Formula & Case & Method & Remark & Log10 of the rate of crossing the barrier in s⁻¹ (from the gas at 1 Torr, per free site, 25 °C) & Log10 of the rate of crossing the barrier in s⁻¹ (from the gas at 1 Torr, per free site, 250 °C) & Log10 of the rate of crossing the barrier in s⁻¹ (from the gas at 1 Torr, per free site, 600 °C) & Log10 of the rate constant of crossing the barrier in s⁻¹ (from the adsorbed state, 25 °C) \\
\hline
4H-SiC(0001), with one H on each top Si atom & etch step (*C)3Si• + HCl(g) → (*C)3SiCl + H(g) (the dangling bond taking Cl from HCl), 0.98 nm² cell & transition-state theory on HSE06-D3(BJ)//r²SCAN+rVV10 with a ωB97M-V cluster correction & r2SCAN+rVV10 missed its lab check on barriers; on the hexagonally stacked one of this polytype's two terraces; semilocal DFT tends to lower or remove radicals' barriers & -1.4 & 0.6 & 1.9 & 5.4 \\